First-principles data

| formula | symmetry | case | functional | DOS within ~0.4 eV of E_F [states/eV per atom] |
|---|---|---|---|---|
| Cd1 S2 Sn1 | P4/mmm, No. 123 | neutral Cd self-interstitial (Cd(i)), cell size N_atoms = 32 | HSE06 | 0.174 |